Computed values

## Cu3Nb(PO4)4 (Pm)
r²SCAN results
spin polarization of the current: 100 %

## CuAlHfS4 (Imma)
r²SCAN results
E_above_hull: 40 meV per atom
atomization energy per atom: 4.95 eV/atom
density ρ: 5.01 g cm⁻³
SOC-corrected formation energy: -1.287 eV/atom

## La12YCo7 (R-3)
r²SCAN results
atomic volume: 28.5 Å³/atom

## CrUI6 (C2/m)
r2SCAN+U+rVV10 results
μ_0M_s: 0.22 T

## lithium superoxide (LiO2) (P21/c)
r²SCAN results
average Bader charge of Li: 0.90 e
average Bader charge of O: -0.45 e

## Au8GaSb2 (C2/m)
r²SCAN results
Au-5d N(EF) per eV per Au atom: 0.10
Ga-4s N(EF) per eV per Ga atom: 0.17
Ga-4p N(EF) per eV per Ga atom: 0.36
Sb-5s N(EF) per eV per Sb atom: 0.042
Sb-5p N(EF) per eV per Sb atom: 0.65

## Ti4Mo3Ir (Pmmm)
r²SCAN results
remark: metallic, and in good metals electrons carry most of the heat
carrier thermal conductivity at 300 K according to the Wiedemann–Franz law: 26 W/mK
Pugh's ratio B/G: 4.35
compressional wave velocity: 5.34 km s⁻¹
S-wave velocity VS: 2.24 km s⁻¹
Debye velocity: 2.53 km s⁻¹
TD: 303 K
minimum lattice thermal conductivity: 0.88 W/mK

## Y2BiS (R-3m)
r2SCAN+rVV10 results
heat of formation: -1.65 eV/atom

## La2NbIr4Ge3 (P-4m2)
r²SCAN results
G-modulus: 52.2 GPa
elastic modulus: 141 GPa
Poisson's ratio: 0.36
density ρ: 11.8 g cm⁻³
hydrostatic bulk modulus: 163 GPa
universal anisotropy index A^U: 0.26

## RaAm(CO3)2F (R-3m)
r²SCAN results
atomic volume: 13.1 Å³/atom

## LaCeOs2P2O2 (P4mm)
r²SCAN results
Ce spin moment magnitude (with SOC): 0.63 μ_B

## MnHfCl6 (R-3)
r2SCAN+U+rVV10 shifted to the HSE06 gap results
absorption threshold for vertical transitions at α = 1 μm⁻¹: 4.57 eV
theoretical energy difference ΔE (absorption onset minus band gap): 0.06 eV
absorption threshold for vertical transitions at α = 10 μm⁻¹: 4.82 eV
direct absorption coefficient at 589 nm: 0.00 per μm
ideal solar conversion efficiency of a 0.5 micron thick PV cell without phonon-assisted absorption: 0.0 %

## K3ZnNi2F9 (P4/mmm)
r2SCAN+U results
per-atom electron population of the occupied F(2p) states: 5.8
fluorine 2p band centre (filled states only, valence band top at zero): -2.87 eV

## RbTl2InBr4 (P2/m)
r2SCAN+rVV10 results
dNN(Tl–Br): 3.30 Å
dNN(In–Br): 3.31 Å
dNN(Rb–Br): 3.35 Å

## MgHf3Ni8 (R3m)
r²SCAN results
real part of the dielectric constant at a wavelength of 633 nm: -9.7
absorptive part ε2 of the complex permittivity for 633 nm light: 24

## ScRuRh2B (P4/mmm)
r²SCAN results
atomic volume: 13.7 Å³/atom

## HfZrPdAg (P4mm)
r²SCAN results
400–700 nm absorption cross section per volume of a sphere in water in the small-particle limit: 14 μm²/μm³
700–1350 nm absorption cross section per volume of a sphere in water in the small-particle limit: 4.2 μm²/μm³

## U2PtAl3 (P63/mmc)
r²SCAN results
average Bader volume of U: 22.5 Å³
average Bader volume of Pt: 29.9 Å³
average Bader volume of Al: 12.3 Å³

## Nb5CuSn3 (P63/mcm)
r²SCAN results
L* value: 76
a*: 1
CIELAB b* (+ yellow, − blue): 5
CIELAB chroma C*: 5

## FrMg4P3 (P4/mmm)
r2SCAN+rVV10 results
in-plane electron effective mass m*ab: 0.34 m_0
effective mass of electrons along the crystallographic c axis: 0.36 m_0

## Sr5Al2Bi (I4/mcm)
r²SCAN results
magnetization M: 0.28 Bohr magnetons per atom

## murdochite-type Ni6MnO8 (Fm-3m)
r2SCAN+U results
zz component of the Ni electric-field-gradient tensor in its principal axis system: -0.71 ×10²¹ V/m²
EFG asymmetry parameter η at the Ni site: 0.53
Ni quadrupolar coupling constant CQ (absolute value): 2.78 MHz
maximum nickel nuclear quadrupole resonance (NQR) frequency: 1.46 MHz
zz component of the Mn electric-field-gradient tensor in its principal axis system: 0.076 ×10²¹ V/m²
EFG asymmetry parameter η at the Mn site: 0.00

## VNiRhPt (I-4m2)
r²SCAN results
400–700 nm absorption cross section per volume of a sphere in water in the small-particle limit: 6.3 μm²/μm³
700–1350 nm absorption cross section per volume of a sphere in water in the small-particle limit: 2.8 μm²/μm³

## Ag2BiCuF8 (P-1)
r2SCAN+U results
magnetization M: 0.00 Bohr magnetons per atom